Calculated properties

formula & space group & case & method & remark & net spin moment of the cell [μB] & largest spin moment on one atom [μB] \\
\hline
rhombohedral Cs$_2$FCl & R$\bar{3}$m, #166 & neutral F vacancy (VF), under -1.2% of biaxial strain in the (0001) plane (on the ordered crystal's own axes), 28-atom cell & DFT-LDA & doubtful & 0.000 & 0.000 \\
SrCrO2 & P4/mmm & Au substituting for Cr, 1 in 8 & DFT (PBE) & doubtful: the moment doesn't fit the electron count, so bands are partly filled on this k-mesh & 3.742 & 3.006 \\
tetragonal Hf$_3$ZrO$_8$ & I$\bar{4}$2m, #121 & neutral Hf vacancy (VHf) (site 2 of 2), 24-atom cell & LAK & - & 4 & 0.665 \\
hexagonal ZrSiC$_2$ & P6$_3$mc, #186 & Ta at the Zr position (TaZr), 1 in 8 & DFT (PBEsol) & doubtful & 0.108 & 0.007 \\